Calculated properties

Calculations on AgHgSBr [Pmc2_1, no. 26] with r2SCAN with spin-orbit coupling yield a r2SCAN spin splitting at the valence band maximum of 42 meV, a r2SCAN spin splitting at the conduction band minimum of 0.000 meV, a CBM Rashba splitting parameter calculated with r²SCAN of 0.02 eV Å and a valley splitting at the valence band maximum (r2SCAN) of 42 meV.

With r²SCAN, we obtain for V2FeB2 [P4/mbm, no. 127] a density of 6.35 g/cc, an energy above the lowest-energy combination of other phases of 51 meV atom⁻¹, an energy of cohesion of 5.96 eV/atom and a D(EF) of 0.40 per eV per atom.

With a study of an altermagnet's splitting in HSE06 (with r2SCAN's k-mesh correction), we obtain for CaMnO3 [Pnma, no. 62] (remark: from a coarse k-mesh) an average altermagnetic spin splitting (HSE06) of 0.027 eV.

With r2SCAN+U, we obtain for LiFeO3 [R3c, no. 161] a net magnetic moment μ of 0.6 Bohr magnetons per atom.

With r2SCAN+U, we obtain for CoZrI5F [P1] an enthalpy of formation of -1.2 eV/atom.

With r²SCAN, we obtain for sulvanite-type Cu3TaSe4 a density of 6.27 g/cc and an energy of cohesion of 4.32 eV/atom.

With r²SCAN, we obtain for Lu2Ti2O5Se2 [Cmmm, no. 65] a volume per atom of 17 Å3/atom.

Calculations on Sr8Fe2P2S7 [C2/m] with r2SCAN+rVV10 yield a density of 3.85 g/cc, an energy of cohesion of 4.83 eV/atom and a D(EF) of 0.097 per eV per atom.